Computed values

r2SCAN meta-GGA predicts that hexagonal Sr6MnN5 (P63/mcm, #193) has a u_rms of Sr along c at 298 K of 0.097 Å, a √⟨u_⊥c²⟩ of Sr at 298 K of 0.098 Å, a u_rms of Mn along c at 298 K of 0.083 Å, a √⟨u_⊥c²⟩ of Mn at 298 K of 0.073 Å, a u_rms of N along c at 298 K of 0.118 Å and a √⟨u_⊥c²⟩ of N at 298 K of 0.094 Å.
r2SCAN meta-GGA predicts that orthorhombic KGeON (Pca21, #29) has a r.m.s. amplitude of vibration of oxygen parallel to the a axis at 298 K of 0.119 Å, an rms displacement u_rms of O along [010] at T = 298 K of 0.081 Å, a u_rms of O along c at 298 K of 0.098 Å, a r.m.s. amplitude of vibration of nitrogen parallel to the a axis at 298 K of 0.073 Å, an rms displacement u_rms of N along [010] at T = 298 K of 0.103 Å and a u_rms of N along c at 298 K of 0.068 Å.
r2SCAN meta-GGA predicts that tetragonal Nb2Ir2GaSb (I-42d, #122) has a u_rms of Nb along c at 298 K of 0.056 Å, a √⟨u_⊥c²⟩ of Nb at 298 K of 0.057 Å, a u_rms of Ir along c at 298 K of 0.057 Å, a √⟨u_⊥c²⟩ of Ir at 298 K of 0.057 Å, a u_rms of Ga along c at 298 K of 0.068 Å and a √⟨u_⊥c²⟩ of Ga at 298 K of 0.071 Å.
r2SCAN meta-GGA predicts that Ni2GaSe2S (Cc) has a r.m.s. amplitude of vibration of selenium parallel to the a axis at 298 K of 0.095 Å, an rms displacement u_rms of Se along [010] at T = 298 K of 0.094 Å, a u_rms of Se along c at 298 K of 0.094 Å, a r.m.s. amplitude of vibration of sulfur parallel to the a axis at 298 K of 0.102 Å, an rms displacement u_rms of S along [010] at T = 298 K of 0.097 Å and a u_rms of S along c at 298 K of 0.101 Å.
r2SCAN+rVV10 predicts that rhombohedral ThHTeI (R3m, #160) has a u_rms of Th along c at 298 K of 0.109 Å, a √⟨u_⊥c²⟩ of Th at 298 K of 0.077 Å, a u_rms of H along c at 298 K of 0.179 Å, a √⟨u_⊥c²⟩ of H at 298 K of 0.147 Å, a u_rms of Te along c at 298 K of 0.102 Å and a √⟨u_⊥c²⟩ of Te at 298 K of 0.100 Å.
r2SCAN+rVV10 gives NiGeSe3 (C2/m) a r.m.s. amplitude of vibration of selenium parallel to the a axis at 298 K of 0.150 Å, an rms displacement u_rms of Se along [010] at T = 298 K of 0.093 Å and a u_rms of Se along c at 298 K of 0.124 Å.
r2SCAN+U gives Ni3(BO3)2 (Pnnm) a r.m.s. amplitude of vibration of nickel parallel to the a axis at 298 K of 0.065 Å, an rms displacement u_rms of Ni along [010] at T = 298 K of 0.066 Å, a u_rms of Ni along c at 298 K of 0.065 Å, a r.m.s. amplitude of vibration of boron parallel to the a axis at 298 K of 0.061 Å, an rms displacement u_rms of B along [010] at T = 298 K of 0.069 Å and a u_rms of B along c at 298 K of 0.067 Å.
r2SCAN+U gives monoclinic Ba3Hf2MoO9 (C2/m, #12) a r.m.s. amplitude of vibration of barium parallel to the a axis at 298 K of 0.078 Å, an rms displacement u_rms of Ba along [010] at T = 298 K of 0.078 Å, a u_rms of Ba along c at 298 K of 0.078 Å, a r.m.s. amplitude of vibration of hafnium parallel to the a axis at 298 K of 0.052 Å, an rms displacement u_rms of Hf along [010] at T = 298 K of 0.052 Å and a u_rms of Hf along c at 298 K of 0.052 Å.
r2SCAN meta-GGA gives Sr2ScTaO6 (P21/c) a r.m.s. amplitude of vibration of strontium parallel to the a axis at 298 K of 0.083 Å, an rms displacement u_rms of Sr along [010] at T = 298 K of 0.090 Å, a u_rms of Sr along c at 298 K of 0.084 Å, a r.m.s. amplitude of vibration of scandium parallel to the a axis at 298 K of 0.061 Å, an rms displacement u_rms of Sc along [010] at T = 298 K of 0.060 Å and a u_rms of Sc along c at 298 K of 0.061 Å.
r2SCAN meta-GGA gives zircon-type LuVO4 (I41/amd, #141) a u_rms of Lu along c at 298 K of 0.066 Å, a √⟨u_⊥c²⟩ of Lu at 298 K of 0.069 Å, a u_rms of V along c at 298 K of 0.059 Å, a √⟨u_⊥c²⟩ of V at 298 K of 0.068 Å, a u_rms of O along c at 298 K of 0.087 Å and a √⟨u_⊥c²⟩ of O at 298 K of 0.097 Å.
r2SCAN meta-GGA predicts that rhombohedral SrLa2ZrO6 (R3, #146) has a u_rms of Sr along c at 298 K of 0.090 Å, a √⟨u_⊥c²⟩ of Sr at 298 K of 0.079 Å, a u_rms of La along c at 298 K of 0.088 Å, a √⟨u_⊥c²⟩ of La at 298 K of 0.076 Å, a u_rms of Zr along c at 298 K of 0.076 Å and a √⟨u_⊥c²⟩ of Zr at 298 K of 0.065 Å.
r2SCAN meta-GGA predicts that rhombohedral Ba6Ga5O (R-3c, #167) has a u_rms of Ba along c at 298 K of 0.121 Å, a √⟨u_⊥c²⟩ of Ba at 298 K of 0.123 Å, a u_rms of Ga along c at 298 K of 0.115 Å, a √⟨u_⊥c²⟩ of Ga at 298 K of 0.125 Å, a u_rms of O along c at 298 K of 0.125 Å and a √⟨u_⊥c²⟩ of O at 298 K of 0.126 Å.
r2SCAN+rVV10 gives rhombohedral CdBr2 (R-3m, #166) a u_rms of Cd along c at 298 K of 0.184 Å, a √⟨u_⊥c²⟩ of Cd at 298 K of 0.125 Å, a u_rms of Br along c at 298 K of 0.145 Å and a √⟨u_⊥c²⟩ of Br at 298 K of 0.135 Å.
r2SCAN+U gives YMnTeO6 (C2/c) a r.m.s. amplitude of vibration of yttrium parallel to the a axis at 298 K of 0.074 Å, an rms displacement u_rms of Y along [010] at T = 298 K of 0.072 Å, a u_rms of Y along c at 298 K of 0.063 Å, a r.m.s. amplitude of vibration of manganese parallel to the a axis at 298 K of 0.062 Å, an rms displacement u_rms of Mn along [010] at T = 298 K of 0.057 Å and a u_rms of Mn along c at 298 K of 0.077 Å.
r2SCAN meta-GGA predicts that rutile SnO2 (P42/mnm, #136) has a u_rms of Sn along c at 298 K of 0.048 Å, a √⟨u_⊥c²⟩ of Sn at 298 K of 0.057 Å, a u_rms of O along c at 298 K of 0.062 Å and a √⟨u_⊥c²⟩ of O at 298 K of 0.079 Å.
r2SCAN+U predicts that trigonal AgMgCrF6 (P-31c, #163) has a u_rms of Ag along c at 298 K of 0.108 Å, a √⟨u_⊥c²⟩ of Ag at 298 K of 0.130 Å, a u_rms of Mg along c at 298 K of 0.134 Å, a √⟨u_⊥c²⟩ of Mg at 298 K of 0.096 Å, a u_rms of Cr along c at 298 K of 0.118 Å and a √⟨u_⊥c²⟩ of Cr at 298 K of 0.090 Å.